At the r²SCAN level, Ti4RuFe3 [I4/mmm, tetragonal] (at 6 GPa) shows a volume of 12.8 Å³/atom.

According to SevenNet-0 (machine-learned potential), YCu2BiO2Se2 [Cm, monoclinic] has a volume of 17.1 Å³/atom.